Calculated properties

Task: estimate the r2SCAN result for hexagonal Hg3 Ru2 Y1 (P6/mmm, no. 191).
Answer: net spin moment 0.36 μB per atom